| compound | space group | method | density of electronic states g(E) within roughly 0.4 eV on either side of the Fermi level [states/eV per atom] |
|---|---|---|---|
| YIrZn | Cmcm, no. 63 | HSE | 0.383 |